{"formula": "EtCpH on Ir(100)", "case": "EtCpH: 1-ethylcyclopentadiene", "xc": "RPBE//rev-vdW-DF2", "remark": "the same calculation in rev-vdW-DF2 missed its lab check on binding energies", "harmonic free energy of adsorption at 10 Pa (200 °C) [eV]": 0.18, "harmonic free energy of adsorption at 10 Pa (300 °C) [eV]": 0.49, "harmonic free energy of adsorption at 10 Pa (400 °C) [eV]": 0.79}
{"formula": "Bi_6 supported on hydroxylated α-Al2O3 (0001) with 15.3 bridging OH/nm²", "case": "lowest total energy among the structures sampled, no cluster-surface reaction", "xc": "HSE06+D3(BJ)//r2SCAN+rVV10", "remark": "the same calculation in r2SCAN+rVV10 missed its lab check", "binding energy per atom against isolated adatoms (positive if bound) [eV]": 1.81, "binding energy per atom against free atoms (positive if bound) [eV]": 2.31, "energy to split into adsorbed clusters of 4 and 2 atoms [eV]": 1.22}